| formula | space group | system | theory | remark | result |
|---|---|---|---|---|---|
| W at the coincidence heterointerface formed by Ta-terminated trigonal Ta2N(0001) and Cu(111) | - | 0.72 nm² of interface per solute atom, surface cell ratio 13:9, relative rotation 13.9°, residual Ta2N strain -1.2% / -1.2% | RPBE | not checked against measurements; an idealized interface, with no sites tried inside the Ta2N | segregation energy from a substitutional site in bulk Cu (negative if bound) (most stable site) -1.12 eV |
| gas-phase oxygen atom transfer reaction RuCl2(CO)2 + N2O → RuOCl2(CO)2 + N2 | - | - | CCSD(T)//ωB97X-D3(BJ) | the same calculation in ωB97M-V missed its lab check on activation energies; a far lower saddle may exist; its basis overbinds saddles with such heavy atoms, so the barrier is probably too low | activation enthalpy at 298 K (from separated reactants, singlet path) 58.9 kJ/mol |
| diamond (carbon) | - | Mo on a lattice site, q = +2, Mo relaxed off-site, no electron–phonon scattering, defect density 1e20 cm⁻³ | r2SCAN + T-matrix and Boltzmann transport | this method missed its lab check on dopants that give free carriers | reduction of the lattice thermal conductivity at 300 K 83 %; added thermal resistivity at 300 K 2.1 m K/kW |
| the aqueous cleavage of the Ta-O bond of TaO(OH)2-OTaO(OH)2 (a cluster model of Ta2O5) by H3PO4 | - | no further explicit waters, etchant at 1 mol/L, a path on which the metal first binds the new group | ωB97M-V/SMD//B3LYP-D4 | this method missed its lab check; includes the metal's uptake of water; the metal may hold too few waters; forms with a further bridge, which can be much lower, were left out | Gibbs energy of the reactant complex relative to the separated reactants (25 °C) -12.0 kJ/mol; Gibbs energy of the first transition state relative to the separated reactants (Ta-O forms, 25 °C) -10.7 kJ/mol; Gibbs energy of the first intermediate relative to the separated reactants (with the bond whole and a new group other than water on the metal, 25 °C) -54.1 kJ/mol; Gibbs energy of the second transition state relative to the separated reactants (Ta-O forms, 25 °C) -42.1 kJ/mol; Gibbs energy of the second intermediate relative to the separated reactants (with the bond whole and a new group other than water on the metal, 25 °C) -80.4 kJ/mol; Gibbs energy of the third transition state relative to the separated reactants (Ta-O breaks, 25 °C) -15.6 kJ/mol |
| N_O with added F near the a-SiO2/a-InGaZnO4 interface | - | depth in a-InGaZnO4 = 3.0 Å, relative to interface 1 | HSE06 hybrid DFT | one site in one model; its depth differs with its charge | net spin moment (charge state +4) 0.00 μB |
| RuSi | Pm-3m | Ca migration by the vacancy mechanism, on Si's site, paired with a vacancy of Si, rich limits set by the pure elements or spontaneous vacancies, ignoring other compounds | PBEsol on r2SCAN geometries | the same calculation in r2SCAN missed its lab check; may not be converged with the cell's size; diffusion in real samples may be far faster | activation energy of diffusion with equilibrium vacancies (Ru-rich) 2.61 eV; activation energy of diffusion with equilibrium vacancies (Si-rich) 3.53 eV |
| the reaction Al(CH3CH(CH2)CH3)(iPr-amd)* → Al(iPr-amd)* + CH3CH(CH2)CH3* on Al/Cu-terminated θ-CuAl2(101) | - | iPr-amd: N,N'-diisopropylacetamidinate | rev-vdW-DF2 | - | Al-C distance in the transition state (breaking bond) 2.56 Å; magnitude of the transition state's imaginary frequency (rigid slab) 116 cm-1; net Bader charge on the adsorbate in the transition state 0.31 e; zero-point correction to the forward barrier -0.02 eV |
| HCl* → Cl* + H* on RhAl(110) (Al/Rh-terminated) with 6.9 Cl/nm² preadsorbed | - | slab area 1.01 × 10⁻¹⁴ cm² per cell | r2SCAN+rVV10//rev-vdW-DF2 | the same calculation in rev-vdW-DF2 missed its lab check on clean surfaces' barriers; the clean surface's value is doubtful | energy of the transition state less that on the clean surface, both relative to the gas 0.15 eV |
| *MoO2I2 → *MoO2I + *I on Mo(321) predosed with hydrogen to 10.8 atoms nm⁻² | - | slab area 1.11 × 10⁻¹⁴ cm² per cell | r2SCAN+rVV10//rev-vdW-DF2 | the same calculation in rev-vdW-DF2 missed its lab check on clean surfaces' barriers; the layer rearranges into a higher form than its reference, and a lower one may exist | energy of the transition state relative to the gas-phase reactant -5.73 eV; energy of the transition state less that on the clean surface, both relative to the gas 1.91 eV |
| gaseous SiCl4(NHMe2) | - | name: tetrachloro(dimethylamine)silicon | binary-encounter-Bethe (BEB) theory on G0W0 levels//ωB97X-D3(BJ) | not checked against measurements | electron-impact ionization rate coefficient (Maxwellian electrons, kT = 2 eV) 4.8e-16 m³/s; electron-impact ionization rate coefficient (Maxwellian electrons, kT = 3 eV) 4.5e-15 m³/s; electron-impact ionization rate coefficient (Maxwellian electrons, kT = 5 eV) 3.2e-14 m³/s; electron-impact ionization rate coefficient (Maxwellian electrons, kT = 10 eV) 1.7e-13 m³/s |
| a-HfO2 with 6.7 surface OH sites per nm² | - | band of the O-H stretch of hydrogen-bonded OH bonded to two Hf (the lower in wavenumber of 2 such; one mode per cell) at the reacting site after the step O-H* + MoO2Cl2 → O-MoO2Cl* + HCl, computational cell 1.2 nm² in area | DFT (PBEsol) | one small patch, and a learned potential made the glass; the product may have lower forms | mean length of the stretching bonds 0.992 Å |
| vitreous Zr2Al2O7 | - | reaction Al-O + HCl → Al-Cl + H-O of one molecule with one Al-O bond, final (product) state at a representative Al–O bond (1.83 Å), attacked Al environment 4 O, leaving O environment 3 Al + 1 Zr at 92°, 101° and 110° to the bond | r2SCAN+rVV10 | a learned potential made the glass; other bonds change too; the molecule falls apart with no barrier; the attacked bond doesn't fully break | distance from the attacked Al to the leaving O 1.94 Å; distance from the attacked Al to the molecule's Cl 2.47 Å; distance from the molecule's Cl to the transferred H 2.43 Å; distance from the leaving O to the transferred H 0.98 Å |
| HfZrO4 | Pc | N on O's site next to Ta on Hf's site, polar orthorhombic phase, Hf and Zr in alternate (001) planes, charge 0, on the O site with 2 Hf at 2.13 to 2.25 Å and 2 Zr at 2.13 to 2.26 Å, atom: Ta with 1 N at 1.97 Å and 6 O at 1.98 to 2.22 Å, part of the defect | PBEsol ΔSCF on r2SCAN geometries | such values missed their lab check, which had only other elements; the frozen core may make Ta's shifts 10 to 20% too large | core-level Ta 4f binding-energy shift (relative to Ta on Hf's site at charge +1) -0.75 eV |
| gas-phase abstraction Ta((CH3)3CN)(N(CH3)2)3 + CH3 → Ta((CH3)3CN)(CH3NCH2)(N(CH3)2)2 + CH4 | - | - | ωB97M-V//ωB97X-D3(BJ) | this method missed its lab check on transition metals' reaction enthalpies | reaction enthalpy at 298 K -65.7 kJ/mol; Gibbs energy of reaction at 100 °C and 1 bar -69.8 kJ/mol; Gibbs energy of reaction at 200 °C and 1 bar -70.7 kJ/mol; Gibbs energy of reaction at 300 °C and 1 bar -71.6 kJ/mol; Gibbs energy of reaction at 400 °C and 1 bar -72.4 kJ/mol |
| Aurivillius-phase SBT | Cmc2_1 | Co interstitial, μ_i = μ_i(pure element) for every species | rev-vdW-DF2 with HSE06 band edges | a lower state may be missing; not checked against measurements | formation energy with Fermi level in mid gap 0.54 eV; most stable charge with Fermi level in mid gap 3 e |
| α-cristobalite SiO2(101) with 4.9 single silanols per nm² | - | band of the O-C stretch of CH3 bonded to O (the 2nd highest in wavenumber of 3 such; one mode per cell) at the reacting site before the step O-Hf(OMe)3* + H2S → O-Hf(OMe)2(SH)* + MeOH (earlier: Hf(OMe)4 monomer binds at O-H and loses OMe as MeOH), 1.6 nm² cell | r2SCAN+rVV10 | such values missed their lab check in r2SCAN+rVV10 | harmonic wavenumber 1108 cm-1 |